According to DFT (r2SCAN), LiZrPtIn (F-43m, no. 216) (biaxially strained by +2% in the (001) plane, cell otherwise fixed) has a ΔE vs. the undeformed cell of 11.18 meV/atom and a mean biaxial stress (tension positive) of 5.259 GPa.
At the DFT (r2SCAN) level, CoNi2Ga (P4/mmm, no. 123) shows a cell volume per atom of 11 Å³/atom.
According to DFT (PBEsol), In3Ga2Al2Sb7 (I-4m2, no. 119) has a C44 of 31.88 GPa, a Poisson's ratio (Voigt–Reuss–Hill average) of 0.277, a Vickers hardness predicted by an empirical model of 3.775 GPa, a vL (polycrystal) of 3.918 km/s, a transverse acoustic velocity vT in polycrystalline form of 2.176 km/s and a Debye temperature (elastic) of 229.1 K.
At the PET-OMat-S (machine-learned potential) level, NiSnO3 (R-3) (-1.5% uniaxial strain along [11-20]) shows a ΔE vs. the undeformed cell of 1.714 meV/atom and an axial stress under uniaxial loading (tensile positive) of -3.112 GPa.
According to MACE-MPA-0 (machine-learned potential), WTaNbAl9 (Fmm2, no. 42) has a cell volume per atom of 15 Å³/atom.
According to DFT (r2SCAN), K2NiF4-type Ba2SnO4 (under biaxial strain of +1.6% in the (001) plane) has a ΔE vs. the undeformed cell of 5.030 meV/atom and a mean biaxial stress (tension positive) of 2.957 GPa.
According to DFT (PBEsol), Ca2PtH4 (I4/mmm) (remark: doubtful: the k-mesh, or the interpolation on it, may be too coarse) has a static dielectric constant of 46.
According to DFT (PBEsol), GeN (Pnnm, no. 58) (remark: doubtful) has a static dielectric constant of 12.
According to DFT (PBEsol), Cu4ZnAl (C2/m) (remark: without LO-TO splitting) has an ω_max(Γ) of 317 cm-1.
According to DFT (PBEsol), ScGe (Cmcm, no. 63) (remark: without LO-TO splitting) has an ω_max(Γ) of 267 cm-1.
According to hybrid DFT (HSE06), MoNi (P4/mmm) (on the lattice of MoIr) has a calculated band gap of 0.0 eV.
At the DFT (r2SCAN) level, Hf2CrMn2Fe (C2/m, no. 12) (remark: doubtful) shows an average distance from the Hf site to its 16 nearest neighbors of 2.996 Å.
According to hybrid DFT (HSE06), K2Li2SeTe (P4mm) (-2.4% uniaxial strain along [110]) has a calculated band gap of 3.2 eV.
At the PET-OMat-S+D3(BJ) (machine-learned potential) level, HfS2 (C2/m) shows a ΔHf of -1.6 eV per atom.
At the SG4 level, FrCsKLaI6 (F-43m, no. 216) shows a ΔHf of -1.6 eV per atom.
At the DFT (r2SCAN) level, K2Mg2SbP (P21/m, no. 11) (superlattice, 2/2 stacking) shows a ΔHf of -0.8 eV per atom.